First-principles data

| formula | space group | system | functional | remark | result |
|---|---|---|---|---|---|
| ordered Zr2Si0.5Sn0.5 | I422, tetragonal | - | DFT-PBEsol | - | mean density of states in a window of roughly ±0.2 eV centred on EF 0.522 states/eV per atom; shear modulus (VRH average) 81.33 GPa; Young's modulus E in the Hill approximation 199.9 GPa; elastic stiffness c11 205.2 GPa; elastic stiffness c12 78.00 GPa; elastic stiffness c13 74.92 GPa |
| ordered Na0.75Li0.25HSe | P1, triclinic | - | optB88-vdW | doubtful | hole eff. mass (directional harmonic avg.) 1.077 m_e |
| InAl3P2As2 | R3m | at 6 GPa | r²SCAN+D3(BJ) | - | calculated E_gap 1.47 eV |
| BaCaCdAs2 | Cmc2_1, orthorhombic | - | DFT-PBEsol | - | transverse elastic wave velocity in the polycrystal 2.334 km s⁻¹; elastic-constant Debye temperature TD 255.6 K |
| ScAlO3 | R3c, rhombohedral | - | mBJ | doubtful | electron effective mass 3.21 m_e |
| KGeAs | P3m1, trigonal | - | DFT-r2SCAN | - | hole eff. mass (directional harmonic avg.) 0.311 m_e |
| ScVO2Cl2 | Pmm2, orthorhombic | - | r²SCAN+rVV10 | - | highest spin moment of any atom 1.839 μ_B |
| KYS2 | R3m | - | DFT (LDA) | - | calculated Eg^dir 2.902 eV |